Calculated properties

the aqueous equilibrium [Fe(C3H4N2)(H2O)5]³⁺ ⇌ [Fe(C3H4N2)(OH)(H2O)4]²⁺ + H⁺, ligand, in any protonation state: imidazole by PBE0-D3(BJ)/SMD//B3LYP-D4 with no outer waters and a literature proton hydration energy (remark: the same calculation in ωB97M-V/SMD missed its lab check; the method's mean absolute error on like measurements is 4.1 log units) => acid dissociation constant (pKa) at 25 °C -5.1
hydroxylated β-Ga2O3(010) (5.8 terminal OH/nm², 5.8 bridging OH/nm²), surface O atom (bonded to 2 Ga, and to Hf of the adsorbate; 1.7 Å below the adsorbate-free surface's top heavy atom) beside the adsorbed product of the step O-H* + Hf(NMe2)4 → O-Hf(NMe2)3* + HNMe2, adsorbed at a surface density of 0.73 × 10¹⁴ per cm² by PBEsol ΔSCF on r2SCAN+rVV10 geometries (remark: its lab check passed, but had no case like this; the product may have lower forms) => O 1s core ionization energy (relative to the vacuum level of the surface with no adsorbate, calibrated using one experimental peak) 535.14 eV, ΔBE(O 1s) vs. the substrate peak -0.64 eV
borosilicate glass with a 4:15 molar ratio of boron to silicon (model composition Si30B8O72), one Ar atom by transition-state theory on rev-vdW-DF2 on r2SCAN+rVV10 geometries (remark: not checked against measurements; the glass is a bond-switching model; uncertain by an order of magnitude or more; a real film may be far more permeable) => base-10 logarithm of the dilute-gas permeability P in mol/(m s Pa) at 200 °C, median across 5 cells -25.2, base-10 logarithm of the dilute-gas permeability P in mol/(m s Pa) at 400 °C, median across 5 cells -21.9, base-10 logarithm of the dilute-gas permeability P in mol/(m s Pa) at 900 °C, median across 5 cells -18.5
gas-phase ion-pair formation e⁻ + IrMeCl3 → IrCl3⁻ + CH3⁺ + e⁻ by PBE0-D3(BJ)//ωB97X-D3(BJ) (remark: not checked against measurements; a ground state's spin is unsure) => thermochemical threshold at 0 K 8.98 eV
TiN (100), bare, MoO2Cl2 adsorbed on a full inhibitor layer of HCOOH (bound by HCOOH → CHO2* + ½ H2; 5.6 per nm²), less one molecule per cell,, 1.78 nm² surface unit cell, gas-phase pressure of 10 Pa by transition-state theory on r2SCAN+rVV10 (remark: not checked against measurements; with estimated vibrations) => lg θeq for molecular adsorption at 400 °C, with no reactions considered 0.0
gas-phase dissociative electron attachment e⁻ + GeCl2(OMe) → GeCl(OMe) + Cl⁻ by r2SCAN-D4//ωB97X-D3(BJ) (remark: not checked against measurements) => thermochemical threshold at 0 K -1.52 eV
oxygen vacancy in amorphous InGaZnO4 (cooling rate 270 K/ps), 168-atom cell, configuration 2 by HSE (remark: a learned potential made the glass; not checked against measurements; the RPA puts such levels lower in energy; corrected for the glass's own relaxation) => defect level +2/0 below EC (positive = below the CBM), with each charge state at its minimum-energy site -0.21 eV
silicon nitride wet-etch step in which aqueous HF with acetic acid breaks the Si-N bond of the model cluster Si(OH)3-NHSiH3, microsolvated by 3 additional H2O, c(preassociated etchant) = 1 mol/L, associative path by PBE0-D3(BJ)/SMD//B3LYP-D4 (remark: this method missed its lab check; ωB97M-V's Si-N barriers are far below those from measured etch rates) => activation free energy at 25 °C (largest rise from the reactants or any earlier minimum) 36.8 kJ mol⁻¹, decadic logarithm of the Eyring–Polanyi rate per bond in s⁻¹ at 25 °C with the pre-formed etchant complex at 1 mol dm⁻³ 6.3
amorphous oxide of In and Ga in the atomic ratio 1:1, In atom (bonded to 5 O at 2.04 to 2.23 Å), defect-free, melt-quenched sample 1 by r²SCAN (remark: such values missed their lab check, which had only other elements; a learned potential made the glass) => QCC C_Q for In-115 181 MHz, asymmetry ηQ of the quadrupole coupling tensor 0.81
amorphous SiO2 with 4.1 OH per nm², reaction O-H* + ZrCl4 → O-ZrCl3* + HCl, 1.45 nm² cell by rev-vdW-DF2//r2SCAN+rVV10 (remark: not checked against measurements; one patch of a glass that a learned potential made; the slab has a lower form) => ΔE, separated reactants → adsorbed products -0.81 eV, reaction energy including product desorption, relative to the separated reactants -0.41 eV, by-product desorption energy 0.40 eV
the gas-phase dissociative ionization e⁻ + HMe-amd → CH3NC(CH3)NH⁺ (rearranged) + CH3 + 2 e⁻, parent molecule: N,N'-dimethylacetamidine by CCSD(T)//ωB97X-D3(BJ) => thermochemical threshold at 0 K 9.67 eV
zinc-blende CdS (space group F-43m), interstitial Cu, in the growth that favours it most, with chemical potentials relative to the elements of 0 eV for Cu by r2SCAN with HSE06 band edges (remark: a lower state may be missing; not checked against measurements) => charge-state +1 formation energy (EF at the VB maximum) -0.52 eV, energy of defect formation with the Fermi level at the gap centre 0.54 eV